{"formula": "vacancy-ordered double perovskite cesium hexabromostannate", "expt.": "a = 10.79 Å (J1_1 (K2PtCl6 type), diffraction)", "xc": "DFT (r2SCAN)", "lattice constant a [Å]": 10.98, "density [g/cm³]": 4.338, "mean distance to the nearest neighbour [Å]": 2.908}
{"formula": "Y3GaSe2", "sg": "Immm", "case": "-2% biaxial strain in the (001) plane", "xc": "DFT (r2SCAN)", "lattice constant a [Å]": 3.934, "lattice constant b [Å]": 5.703, "lattice constant c [Å]": 12.84, "density [g/cm³]": 5.697, "mean distance to the nearest neighbour [Å]": 2.852, "shortest distance from Se to its first shell of neighbours [Å]": 2.853}
{"formula": "Ta4AuC2As", "sg": "P-6m2, hexagonal", "xc": "DFT (r2SCAN)", "lattice constant a [Å]": 3.257, "lattice constant c [Å]": 12.62, "density [g/cm³]": 14.61, "mean distance to the nearest neighbour [Å]": 2.334}
{"formula": "CuInAl3GaO8", "sg": "R3m, rhombohedral", "case": "(0001) biaxial strain, ε = -1.5%", "xc": "hybrid DFT (HSE06)", "lattice constant a [Å]": 5.724, "lattice constant c [Å]": 14.69, "density [g/cm³]": 5.462, "mean distance to the nearest neighbour [Å]": 1.920, "shortest distance from O to its first shell of neighbours [Å]": 1.877, "longest distance from O to its first shell of neighbours [Å]": 2.035}